Task: estimate the PBEsol result for monoclinic InCdLiSe3 in Cm, monoclinic (+2% (010) biaxial strain).
Answer: energy relative to the unstrained cell 4.042 meV/atom and mean in-plane stress, positive in tension 1.213 GPa

Q: What does BEEF-vdW give for trigonal In2Pb2S3Po2 in P-3m1, trigonal (+0.8% (0001) biaxial strain)?
A: The energy relative to the unstrained cell is 0.543 meV/atom and the mean in-plane stress, positive in tension is 0.462 GPa.

Task: estimate the SevenNet-0 (machine-learned potential) result for monoclinic Na2BaGeSSe3 in Cm, monoclinic (+2% (001) biaxial strain, out-of-plane dimension fixed).
Answer: energy relative to the unstrained cell 3.209 meV/atom and mean in-plane stress, positive in tension 0.900 GPa

Q: What does PET-OMat-S (machine-learned potential) give for A15 Nb3Si in Pm-3n, cubic (+2.4% (111) biaxial strain)?
A: The energy relative to the unstrained cell is 15.11 meV/atom and the mean in-plane stress, positive in tension is 5.886 GPa.